| compound | space group | case | theory | remark | result |
|---|---|---|---|---|---|
| Ru(0001) (clean surface) | - | O atom (in CO; bonded to C) of reacted CoCp(CO)2 (split into C6H5CoO (on Ru) and CO (on Ru)), surface coverage 0.99 nm⁻² | RPBE ΔSCF on r²SCAN+rVV10 geometries | not checked against measurements; other products may be lower | core-level O 1s binding-energy shift (relative to O bonded to C in gaseous CoCp(CO)2, after adding the adsorbate-free surface's work function) -2.22 eV |
| amorphous In-Ga oxide (In:Ga = 1:1) | - | Ga atom (neighbours O at 1.85, 1.85, 1.93 and 1.96 Å; nearest metal In at 3.05 Å; 1.97 Å from the defect) at an O vacancy holding one H (charge 0; as H on metal; the missing O was bonded to 1 In and 2 Ga; nearest metals In at 1.6 Å, Ga at 2.0 Å, Ga at 2.7 Å, Ga at 3.5 Å and In at 3.7 Å) | HSE06 on r²SCAN geometries | a learned potential made the glass; this form is never the stable one in HSE06 | s-orbital spin population in the atom's PAW sphere 0.007 electrons; p spin population ρp inside the atom's PAW sphere 0.021 electrons; d component of the site-projected spin magnetisation (PAW sphere) 0.012 electrons |
| a-InGaZnO4 cooled at a rate of 270 × 10¹² K/s | - | O atom (bonded to 3 In and 1 Ga; 2.97 Å from the defect) at interstitial H (charge -1; as a hydroxyl; nearest metals Ga at 2.5 Å, Ga at 2.6 Å, Zn at 2.6 Å, In at 2.7 Å and Ga at 2.8 Å) | r2SCAN | such values missed their lab check; a learned potential made the glass; it may ionize in a larger cell; metals trap two of the electrons, and in HSE06 such forms are almost never as stable as charge +1; includes a lasting rearrangement of the glass | oxygen-17 quadrupolar coupling C_Q -3.25 MHz; electric field gradient asymmetry parameter 0.87 |
| the gas-phase dissociative electron attachment e⁻ + Ni(allyl) → Ni + allyl⁻ | - | - | CCSD(T)//ωB97X-D3(BJ) | not checked against measurements | thermochemical onset at 0 K 1.84 eV |
| beta-Si3N4 | P6_3/m | Si-on-N antisite, charge +2, spin 1/2, on the N site with 3 Si at a mean 1.73 Å, about C1 symmetry, nucleus: Si with 3 N at 1.70 to 1.72 Å and 1 Si at 2.22 Å, 2.22 Å from the atom with the most spin | HSE06 | the isotropic part lacks core polarization | Si-29 contact hyperfine constant -19.8 MHz; ²⁹Si anisotropic hyperfine parameter b (with A∥ = a + 2b) -5.17 MHz |
| gaseous IrOBr2⁺ | - | singlet, cation of: dibromooxoiridium | B2GP-PLYP-D3(BJ)//ωB97X-D3(BJ) | - | triplet energy relative to the singlet (without ZPE) 0.34 eV |
| wet-etch reaction in which HF in water breaks the Si-Si bond of silicon modeled as a Si(SiH3)2(OH)-SiH3 cluster | - | extra explicit waters: 6, etchant: 1 M, mechanism: associative | ωB97M-V/C-PCM//B3LYP-D4 | this method missed its lab check; in ωB97M-V/SMD it lies below a neighboring minimum, so is no barrier from that side | ΔG‡ for H transfer via TS3 measured from the separated reactants at 25 °C 93.9 kJ mol⁻¹ |
| CH2NH2 adsorbed on Al/Sc-terminated Al3Sc(111) | - | - | rev-vdW-DF2 | - | net charge of the adsorbed species by Bader analysis -0.65 e; adsorption-induced work function shift Δφ for a surface area of 1.16 nm² per adsorbate -0.65 eV; highest-frequency harmonic mode of the adsorbate 3472 1/cm |
| rutile GeO2 | P42/mnm | As on Ge's site next to N on O's site, charge 0 | r2SCAN | - | mean Bader charge on 2 O atoms at 2.9 Å from the defect centre -1.30 e; mean Bader charge on 2 O atoms at 3.0 Å from the defect centre -1.29 e; mean Bader charge on 2 O atoms at 3.5 Å from the defect centre -1.29 e; Q_O (Bader, single atom at r = 3.6 Å from the defect centre) -1.30 e; Q_Ge (Bader, single atom at r = 3.6 Å from the defect centre) 2.58 e |
| Mo(110), with half a layer of O in threefold hollows (2×1) | - | surface Mo atom (bonded to O and 10 Mo, and to 2 N of the adsorbate; 1.1 Å below the adsorbate-free surface's top heavy atom) beside intact adsorbed benzotriazole, coverage 0.89 per nm² | PBEsol ΔSCF on r²SCAN+rVV10 geometries | its lab check passed, but had no case like this | binding energy of the Mo 3d5/2 photoemission line (zero at the Fermi level, calibrated using one measured line) 228.16 eV; Mo 3d5/2 core-level shift with respect to the substrate line 0.26 eV |
| dissociative electron attachment to gas-phase GeCl2(OH)2 producing GeCl2(OH)⁻ and OH | - | - | PBE0-D3(BJ)//ωB97X-D3(BJ) | not checked against measurements | thermochemical onset at 0 K 0.67 eV |
| Si-terminated C49-TiSi2(021) slab (cell edges a < c < b) with adsorbed CHNH2 | - | - | rev-vdW-DF2 | this method missed its lab check | E_f [CH4(g)/NH3(g)/H2(g) reference] 0.87 eV |
| zircon-type HfSiO4 | - | Si vacancy defect neighboring an O vacancy defect, charge -3, spin 1/2, about Cs symmetry, nucleus: Si with 4 O at 1.62 Å, 3.64 Å from the atom with the most spin | r²SCAN on HSE06 geometries | - | local spin population from Voronoi analysis 0.005 electrons |
| reaction cyclo[CH(SiCl2)CHCHCHCH]* → cyclo[CH(SiCl)CHCHCHCH]* + Cl* on Si-terminated TiSi(210) (axes b < c < a) | - | - | harmonic transition-state theory on optB88-vdW//rev-vdW-DF2 | the same calculation in rev-vdW-DF2 missed its lab check on barriers | log10(k1/s⁻¹), forward step, T = 200 °C 11.9; log10(k1/s⁻¹), forward step, T = 300 °C 12.1; log10(k1/s⁻¹), forward step, T = 400 °C 12.3; base-10 logarithm of the per-site reverse rate constant in s⁻¹ at 300 °C and unit coverages 11.1 |
| reaction cyclo[C(CH2CH3)CH2CH2CHCH]* → EtCpH* + H* on Ni(111) | - | EtCpH: 1-ethylcyclopentadiene | harmonic transition-state theory on r²SCAN+rVV10//rev-vdW-DF2 | the same calculation in rev-vdW-DF2 missed its lab check on barriers | log10(k1/s⁻¹), forward step, T = 200 °C 9.7; log10(k1/s⁻¹), forward step, T = 300 °C 10.2; log10(k1/s⁻¹), forward step, T = 400 °C 10.6; base-10 logarithm of the per-site reverse rate constant in s⁻¹ at 300 °C and unit coverages 7.0 |
| O at an interstitial site in amorphous In-Zn oxide (In:Zn = 1:3 at. ratio) | - | at a site where it rests at charge 0 as a peroxide ion, with O bonded to Zn at 1.98 Å, In at 2.18 Å, and O bonded to Zn at 1.94 Å, Zn at 2.08 Å, In at 2.27 Å | HISS | a learned potential made the glass; not checked against measurements, and a related check on crystals missed; a single hole may be bound too weakly; one site in one model; includes a lasting rearrangement of the glass | charge-state transition level (0/-1) under the CBM 0.60 eV; charge-state transition level (0/-1) referenced to the VBM 2.34 eV |
| wurtzite AlN | P63mc | Mn on Al's site, charge -1, 5 unpaired electrons, no free-carrier scattering, 1e20 defects/cm³, 300 K, relaxation-time approximation | HSE06 (partly with r²SCAN force constants) + T-matrix and Boltzmann transport | the same calculation in r2SCAN missed its lab check on dopants that give free carriers; the defect's scattering is probably a little low; leaves out scattering by the defect's spin or reorientation | phonon frequency at 50% cumulative lattice thermal conductivity 3.3 THz; phonon mean free path (MFP) at which cumulative κ reaches 50% of the total 490 nm |
| In-Ga-O in the amorphous phase (In:Ga at. ratio 1:2) | - | Ga atom (bonded to 5 O; 3.71 Å from the defect) at an O vacancy (charge 0; the missing O was bonded to 2 In and 1 Ga; nearest metals Ga at 1.6 Å, In at 1.9 Å, In at 2.4 Å, Ga at 3.0 Å and Ga at 3.4 Å) | r2SCAN | such values missed their lab check; a learned potential made the glass | quadrupole interaction constant C_Q of the ⁷¹Ga nucleus 26.5 MHz; electric field gradient asymmetry parameter 0.09 |
| gas-phase dissociative ionization e⁻ + GaMe2(dmp) → GaMe2 + dmp⁺ (rearranged) + 2 e⁻ | - | dmp: 3-dimethylaminopropyl | r²SCAN-D4//ωB97X-D3(BJ) | not checked against measurements | thermochemical onset at 0 K 8.70 eV |
| amorphous GeS2 | - | reaction Ge-S + H2O → Ge-OH + H-S of one molecule with one Ge-S bond, at one 2.14 Å bond picked for a low transition state and for a low product, with the attacked Ge bonded to 3 S, and the leaving S to 2 Ge at an angle of 100° to the bond | transition-state theory on r²SCAN+rVV10 | not checked against measurements; a learned potential made the glass; the attacked bond doesn't fully break; no tunnelling or back reaction | common logarithm of the preexponential factor A in s⁻¹ (T = 25 °C, zero-point contribution included) 14.5; decadic logarithm of the rate coefficient in s⁻¹ for a molecule in the site neighbouring the bond at 400 °C 4.4; log₁₀ k_eff (effective rate per bond in s⁻¹, equilibrium with 1 bar gas, 400 °C) 4.4; common logarithm of the preexponential factor A in s⁻¹ (T = 400 °C, zero-point contribution included) 13.7; decadic logarithm of the rate coefficient in s⁻¹ for a molecule in the site neighbouring the bond at 900 °C 8.2; log₁₀ k_eff (effective rate per bond in s⁻¹, equilibrium with 1 bar gas, 900 °C) 6.1 |
| wet-etch step in which aqueous OH⁻ and N(CH3)4⁺ together break the Si-O bond of the SiO2 model Si(OSiH3)2F-OSiH3 | - | 3 more waters included explicitly, 1 mol dm⁻³ etchant with its components already associated, proceeds associatively | LC-ωPBE-D3(BJ)/SMD//B3LYP-D4 | this method missed its lab check | ΔG of the reactant complex vs. separated reactants (25 °C) 22.7 kJ mol⁻¹; ΔG of TS1 for Si-O bond formation at 25 °C with respect to the separate reactants 41.9 kJ mol⁻¹; ΔG(INT) vs. separated reactants (adduct, 25 °C) -30.7 kJ mol⁻¹; Gibbs energy at 25 °C of the second transition state, where the silicon–oxygen bond breaks, referenced to infinitely separated reactants 16.5 kJ mol⁻¹; free energy of the product complex with respect to the isolated reactants at 25 °C -22.3 kJ mol⁻¹ |
| ZrSi2 | Cmcm | Si vacancy | RPBE + transition-state theory with r²SCAN vibrations | the same calculation in r2SCAN missed its lab check on diffusion in compounds | log10 of the defect diffusion coefficient along the b axis in cm²/s at 300 °C -14.1 |
| Ta(CH3O)5* → Ta(CH3O)4* + CH3O* on Si-terminated TaSi2(10-12) | - | - | harmonic transition-state theory on RPBE//rev-vdW-DF2 | the reactant is unbound in this method, so this means little | log10(k1/s⁻¹), forward step, T = 200 °C 11.4; log10(k1/s⁻¹), forward step, T = 300 °C 11.5; log10(k1/s⁻¹), forward step, T = 400 °C 11.6 |
| single Ru atom adsorbed at a close-packed step of Ta(110) | - | - | transition-state theory on PBEsol | the same calculation in r2SCAN+rVV10 missed its lab check on barriers | hop frequency per pathway for crossing the descending step at 25 °C 7.5e-20 s⁻¹; hop frequency per pathway for crossing the descending step at 100 °C 1.5e-13 s⁻¹; hop frequency per pathway for crossing the descending step at 250 °C 2.3e-06 s⁻¹; hop frequency per pathway for crossing the descending step at 400 °C 0.022 s⁻¹ |
| ZB ZnO containing 25% lithium and 25% scandium (cation basis) | - | zero stress, one Zn24Li12Sc12O48 special quasirandom structure (SQS) | LDA | not checked against measurements | unit-cell edge length a 4.515 Å |
| gaseous Al(CH3CH(CH2)CH3)2Br | - | 10 Pa in a N2 background of 100 Pa | unimolecular rate theory on r²SCAN-D4//PBE0-D3(BJ) | the same calculation in ωB97M-V missed its lab check on main-group rates | log10 of the total unimolecular decomposition rate constant in s⁻¹ at 100 °C, one-step channels -0.5; log10 of the total unimolecular decomposition rate constant in s⁻¹ at 200 °C, one-step channels 2.4; log10 of the total unimolecular decomposition rate constant in s⁻¹ at 300 °C, one-step channels 4.2; log10 of the total unimolecular decomposition rate constant in s⁻¹ at 400 °C, one-step channels 5.6; T_dec (total one-step unimolecular decomposition rate = 0.01 s⁻¹) 60 °C |
| OH-terminated amorphous SiO2 (4.1 OH nm⁻²) | - | HfCl4 adsorbed on a full inhibitor layer of butylphosphonic acid (bound by BuPO3H2 + OH* → PC4H10O3* + H2O; 3.4 per nm²), less one molecule per cell,, 1.45 nm² of surface per supercell | transition-state theory on optB88-vdW//r²SCAN+rVV10 | not checked against measurements; one patch of a glass that a learned potential made; the slab has a lower form; with estimated vibrations | Arrhenius Ea for molecular desorption at 250 °C 2.48 eV; log10[k_des,mol (s⁻¹)] at 150 °C -11.6; log10[k_des,mol (s⁻¹)] at 250 °C -5.9; log10[k_des,mol (s⁻¹)] at 350 °C -2.1 |
| La3GaBr3 | Pm-3m | r2SCAN-optimized geometry | HSE06 + Boltzmann transport with a constant mean free path | the same calculation in r2SCAN missed its lab check; without dispersion, so weakly bound layers or chains may lie too far apart | weak-field ordinary Hall coefficient at 295 K -8.19 ×10⁻¹⁰ m³/C |
| gaseous iPrNH2⁺ | - | doublet, cation of: isopropylamine | ωB97X-D3(BJ) | - | minimum C-H bond length 1.098 Å; greatest internuclear distance among the carbon–hydrogen bonds 1.131 Å; carbon-carbon bond distance 1.530 Å; R_C–N 1.420 Å; R_N–H 1.021 Å |
| an O vacancy near the interface of SiO2 on Si0.75Ge0.25(001) strained to Si | - | 2.0 Å into the amorphous SiO2 from interface 1, total charge 0, reaction: Si-Si + H2 → Si-H + H-Si | r²SCAN + transition-state theory with a kT/h prefactor | one path at one site in one model; may include a change elsewhere in the stack; the reactants have a lower arrangement; not checked against measurements | log10 of the zero-point-energy-corrected forward reaction frequency in Hz (s⁻¹) at 125 °C -9.6; log10 of the zero-point-energy-corrected forward reaction frequency in Hz (s⁻¹) at 400 °C -0.2 |
| Ga-Zn-O in the amorphous phase (Ga:Zn at. ratio 1:5) | - | Zn atom (bonded to 4 O at 1.95 to 2.06 Å) (the higher in coupling of 2 such), pristine, quenched model 2 | HSE06 on r²SCAN geometries | such values missed their lab check; a learned potential made the glass | ⁶⁷Zn NQCC (C_Q) 22.5 MHz |
| gas-phase dissociative electron attachment e⁻ + PdCpF → PdF + Cp⁻ | - | - | PBE0-D3(BJ)//ωB97X-D3(BJ) | not checked against measurements; a ground state's spin is unsure | thermochemical onset at 0 K 0.55 eV |